DFT results

formula, symmetry, observed, method, remark, heat of formation [eV per atom]
Ta3Ru4Ti, I4/mmm, -, HSE06, -, -0.60
PbMgSn2Se4, Cmmm, -, LDA, -, -0.70
Cu-In compound Cu2In, "C2/m, monoclinic", "Cu2In (η, P63/mmc): formation enthalpy = -24 kJ/mol", GGA-PBEsol, -, 0.05
Pb2HfNbO6, Fm-3m, -, MS1, doubtful: it includes the strain energy of another functional's geometry, -2.27
Au3SbO6, "Cmmm, orthorhombic", -, SevenNet-l3i5 (machine-learned potential), -, -0.25
ZnGeO3, "R32, rhombohedral", -, HSE06, -, -1.58
Co-Pd compound CoPd3, "Pmmn, orthorhombic", -, SevenNet-l3i5 (machine-learned potential), -, 0.05
Cu2SrSiSe4, "I222, orthorhombic", -, LDA, -, -0.70
Al7P2As3Sb2, "Cm, monoclinic", -, r²SCAN, -, -0.52
Mn-Fe compound Mn7Fe, "Fm-3m, cubic", -, MS-PBEl, doubtful: it includes the strain energy of another functional's geometry, 0.28
Ba-In compound Ba5In, "P4/mmm, tetragonal", -, PET-OMat-S (machine-learned potential), -, -0.15
Mg7FeO8, P4/mmm, -, GGA-PBEsol, -, -2.57
Ca-Cu compound Ca2Cu, "Pnma, orthorhombic", -, r²SCAN, -, -0.02
BaIrGa6, P4/mmm, -, SevenNet-0 (machine-learned potential), -, -0.44
LaZrN2, R-3m, -, GGA-PBEsol, -, -1.74
vanadium molybdenum phosphide VMoP2, "P63/mmc, hexagonal", -, r²SCAN, -, -0.82